{"formula": "sodium dysprosium erbium selenide Na4Dy3ErSe8", "sg": "#166", "xc": "r2SCAN+rVV10", "NN Er–Se separation [angstrom]": 2.84, "NN Dy–Se separation [angstrom]": 2.85, "NN Na–Se separation [angstrom]": 2.99}
{"formula": "Fe2Pd5Al", "sg": "Pbam", "xc": "r²SCAN", "calculated band gap Eg [eV]": 0.00}
{"formula": "C6H6I2N2O", "sg": "#2", "xc": "r2SCAN+rVV10", "principal EFG component Vzz at the O site [×10²¹ V/m²]": -14.3, "EFG asymmetry parameter η at the O site": 0.33, "abs(CQ) for O [MHz]": 8.83, "highest O NQR frequency [MHz]": 2.60}
{"formula": "PuNi3-type YNi3", "xc": "r²SCAN", "number of 4d electrons per yttrium atom in filled states": 2.3, "barycentre of the filled part of the Y 4d band referenced to the Fermi energy [eV]": -2.67, "number of 3d electrons per nickel atom in filled states": 8.8, "barycentre of the filled part of the Ni 3d band referenced to the Fermi energy [eV]": -1.98}